W₂Si [I4/mcm], (110) face, slab: large
functional: the study of adsorption in BEEF-vdW (on RPBE's structures)
BEEF-vdW error estimate for E_ads(H): 0.07 eV

Fe₂Co₃Ga [P3̄m1], (101̄4) face
functional: the study of adsorption in BEEF-vdW (on RPBE's structures)
BEEF-vdW error estimate for E_ads(H): 0.08 eV
BEEF-vdW error estimate for E_ads(Cl): 0.14 eV
Bayesian error estimate (BEEF-vdW) for the difference in hydrogen and chlorine adsorption energies: 0.14 eV

HfNiBi [Pmma], (001) surface
functional: the study of adsorption in BEEF-vdW (on RPBE's structures)
BEEF-vdW error estimate for E_ads(H): 0.10 eV
BEEF-vdW error estimate for E_ads(Cl): 0.29 eV
Bayesian error estimate (BEEF-vdW) for the difference in hydrogen and chlorine adsorption energies: 0.23 eV

Cu₃SbS₄ [P4̄3m], (110) face, slab: large
functional: the study of adsorption in BEEF-vdW (on RPBE's structures)
BEEF-vdW error estimate for E_ads(H): 0.12 eV

TiVSiC [P-3m1], (10-10) surface
functional: the study of adsorption in BEEF-vdW (on RPBE's structures)
BEEF-vdW error estimate for E_ads(H): 0.18 eV
standard deviation σ_BEEF of the binding energy of adsorbed OH: 0.24 eV
BEEF-vdW ensemble uncertainty in the adsorption energy difference between H and OH: 0.13 eV

AlB2-type niobium diboride, (101̄1) face
functional: the study of adsorption in BEEF-vdW (on RPBE's structures)
BEEF-vdW error estimate for E_ads(H): 0.07 eV

Fe₄Al₃Si [I4/mmm], (101) face, slab: large
functional: the study of adsorption in BEEF-vdW (on RPBE's structures)
BEEF-vdW error estimate for E_ads(H): 0.06 eV
BEEF-vdW error estimate for E_ads(Cl): 0.15 eV
Bayesian error estimate (BEEF-vdW) for the difference in hydrogen and chlorine adsorption energies: 0.12 eV

nickel [Fm3̄m], (111) face, slab: large
functional: the study of adsorption in BEEF-vdW (on RPBE's structures)
BEEF-vdW error estimate for E_ads(H): 0.08 eV
standard deviation σ_BEEF of the binding energy of adsorbed CO: 0.18 eV
BEEF-vdW ensemble uncertainty in the adsorption energy difference between H and CO: 0.13 eV

copper germanium sulfide [Imm2], (101) face, slab: large
functional: the study of adsorption in BEEF-vdW (on RPBE's structures)
BEEF-vdW error estimate for E_ads(H): 0.12 eV

NaFe₆Ge₆ [Immm], (001) face
functional: the study of adsorption in BEEF-vdW (on RPBE's structures)
BEEF-vdW error estimate for E_ads(H): 0.14 eV
BEEF-vdW error estimate for E_ads(N): 0.24 eV
Bayesian error estimate (BEEF-vdW) for the difference in hydrogen and nitrogen adsorption energies: 0.16 eV

Mo3Sb7 [Im-3m], (211) surface
functional: the study of adsorption in BEEF-vdW (on RPBE's structures)
BEEF-vdW error estimate for E_ads(H): 0.08 eV
BEEF-vdW error estimate for E_ads(Cl): 0.12 eV
Bayesian error estimate (BEEF-vdW) for the difference in hydrogen and chlorine adsorption energies: 0.11 eV

Hf2Bi [C2/m], (001) surface
functional: the study of adsorption in BEEF-vdW (on RPBE's structures)
BEEF-vdW error estimate for E_ads(H): 0.07 eV
BEEF-vdW error estimate for E_ads(Cl): 0.16 eV
Bayesian error estimate (BEEF-vdW) for the difference in hydrogen and chlorine adsorption energies: 0.15 eV

Cu2GeTe3 [Imm2], (010) surface, slab: large
functional: the study of adsorption in BEEF-vdW (on RPBE's structures)
BEEF-vdW error estimate for E_ads(H): 0.20 eV

Pt₂GaSi₂ [P6₃/mmc], (101̄0) face
functional: the study of adsorption in BEEF-vdW (on RPBE's structures)
BEEF-vdW error estimate for E_ads(H): 0.07 eV
standard deviation σ_BEEF of the binding energy of adsorbed CO: 0.12 eV
BEEF-vdW ensemble uncertainty in the adsorption energy difference between H and CO: 0.07 eV

full-Heusler Co₂FeGe, (110) face
functional: the study of adsorption in BEEF-vdW (on RPBE's structures)
BEEF-vdW error estimate for E_ads(H): 0.07 eV
standard deviation σ_BEEF of the binding energy of adsorbed CH₃: 0.13 eV
BEEF-vdW ensemble uncertainty in the adsorption energy difference between H and CH₃: 0.07 eV

CdNi₄O₈ [R3̄m], (011̄2) face
functional: the study of adsorption in BEEF-vdW (on RPBE's structures)
BEEF-vdW error estimate for E_ads(H): 0.15 eV
BEEF-vdW error estimate for E_ads(O): 0.12 eV
Bayesian error estimate (BEEF-vdW) for the difference in hydrogen and oxygen adsorption energies: 0.24 eV

Sc3ZrO [P4/mmm], (111) surface, slab: large
functional: the study of adsorption in BEEF-vdW (on RPBE's structures)
BEEF-vdW error estimate for E_ads(H): 0.10 eV

Ti4NiSi4 [Pnma], (021) surface, slab: large
functional: the study of adsorption in BEEF-vdW (on RPBE's structures)
BEEF-vdW error estimate for E_ads(H): 0.08 eV
standard deviation σ_BEEF of the binding energy of adsorbed OH: 0.22 eV
BEEF-vdW ensemble uncertainty in the adsorption energy difference between H and OH: 0.16 eV

Au2InGe [Pmmn], (001) surface
functional: the study of adsorption in BEEF-vdW (on RPBE's structures)
BEEF-vdW error estimate for E_ads(H): 0.12 eV
standard deviation σ_BEEF of the binding energy of adsorbed CO: 0.05 eV
BEEF-vdW ensemble uncertainty in the adsorption energy difference between H and CO: 0.13 eV

Y₄InTe₃ [Cmmm], (010) face
functional: the study of adsorption in BEEF-vdW (on RPBE's structures)
BEEF-vdW error estimate for E_ads(H): 0.09 eV

IrSn₂ [Fm3̄m], (111) face
functional: the study of adsorption in BEEF-vdW (on RPBE's structures)
BEEF-vdW error estimate for E_ads(H): 0.11 eV
standard deviation σ_BEEF of the binding energy of adsorbed CO: 0.22 eV
BEEF-vdW ensemble uncertainty in the adsorption energy difference between H and CO: 0.16 eV

Cu₃AsTe₄ [P4̄3m], (111) face
functional: the study of adsorption in BEEF-vdW (on RPBE's structures)
BEEF-vdW error estimate for E_ads(H): 0.07 eV
standard deviation σ_BEEF of the binding energy of adsorbed CO: 0.13 eV
BEEF-vdW ensemble uncertainty in the adsorption energy difference between H and CO: 0.14 eV

V3CP [Cmcm], (130) surface
functional: the study of adsorption in BEEF-vdW (on RPBE's structures)
BEEF-vdW error estimate for E_ads(H): 0.07 eV

hcp Ru [P63/mmc], (0001) surface
functional: the study of adsorption in BEEF-vdW (on RPBE's structures)
BEEF-vdW error estimate for E_ads(H): 0.08 eV
BEEF-vdW error estimate for E_ads(S): 0.21 eV
Bayesian error estimate (BEEF-vdW) for the difference in hydrogen and sulfur adsorption energies: 0.17 eV

Zr₂N [I4₁/amd], (112) face, slab: large
functional: the study of adsorption in BEEF-vdW (on RPBE's structures)
BEEF-vdW error estimate for E_ads(H): 0.10 eV